Calculated properties

With SOGGA, we obtain for ordered InP0.75As0.25(11-20) surface [P3m1, #156] (film 10.5 angstroms in thickness) a computed minimum direct energy gap of 1.147 eV. Calculations on the (11-20) surface of MgCuP [P63mc] (7.9 Å film) with vdW-DF2 yield a computed minimum direct energy gap of 0.895 eV. With HSE03, we obtain for SrCa2Te3(010) surface [Immm, #71] (film 6.4 angstroms in thickness) a computed minimum direct energy gap of 2.651 eV. With GW (G₀W₀@PBEsol), we obtain for full-Heusler Ba2AuSb(110) surface (film 5.7 angstroms in thickness) a computed minimum direct energy gap of 1.676 eV. With sX-LDA, we obtain for a two-dimensional crystal of PbZnTe2 [R3m, #160] (2L) a computed minimum direct energy gap of 1.403 eV. Calculations on K2CdSbH [P2_1/m, #11] with LAK yield a computed minimum direct energy gap of 1.281 eV. With HSE06+D3, we obtain for a sheet of InGeS3 [P-31m] (2 layers) a computed minimum direct energy gap of 2.921 eV. With HISS, we obtain for RbAu2PSe4(010) surface [I222, #23] (film 12.0 angstroms in thickness) a computed minimum direct energy gap of 3.021 eV.